DFT results

Q: What does r2SCAN meta-GGA give for Ca<sub>2</sub>(BO<sub>3</sub>)Cl in P2<sub>1</sub>/c?
A: The rms displacement at 298 K (Ca, a) is 0.089 Å, the rms displacement at 298 K (Ca, b) is 0.086 Å, the rms displacement at 298 K (Ca, c) is 0.085 Å, the rms displacement at 298 K (B, a) is 0.090 Å, the rms displacement at 298 K (B, b) is 0.077 Å and the rms displacement at 298 K (B, c) is 0.082 Å.

Q: What does r2SCAN+SOC give for holes in CaNbO<sub>4</sub> in P-1 (remark: The holes are so heavy that they may hop rather than move in bands, which the calculation assumes)?
A: The Seebeck coefficient at 900 K (doping 1e+18 per cm³) is 800 μV/K, the Seebeck coefficient at 900 K (doping 1e+19 per cm³) is 602 μV/K, the Seebeck coefficient at 900 K (doping 1e+20 per cm³) is 403 μV/K and the Seebeck coefficient at 900 K (doping 1e+21 per cm³) is 198 μV/K.

Q: What does HSE06+SOC give for electrons in Ge2TeSe in R3m?
A: The highest power factor over relaxation time (300 K) is 14 ×10¹⁰ W/(m K² s), the highest power factor over relaxation time (600 K) is 40 ×10¹⁰ W/(m K² s) and the highest power factor over relaxation time (900 K) is 72 ×10¹⁰ W/(m K² s).

Task: estimate the r2SCAN+U result for nickel chromate in Cmcm (at 300 K).
Answer: lattice thermal conductivity within one 100 nm grain (a) 9.5 W/(m K), lattice thermal conductivity within one 100 nm grain (b) 6.6 W/(m K) and lattice thermal conductivity within one 100 nm grain (c) 7.6 W/(m K)